| compound | symmetry | system | method | volume per atom [Å^3/atom] |
|---|---|---|---|---|
| WVS3Se | P3m1 | - | HSE06+D3(BJ) | 17.1 |
| tetragonal CuNb$_2$Sb$_3$ | P$\bar{4}$m2 | +1.5% uniaxial strain parallel to [001] | TM | 19.4 |